DFT results

SrCaSn (space group Pnma), (010) surface, 10.3 Å film; HSE06@PBE; E_vac − E_CBM: 2.52 eV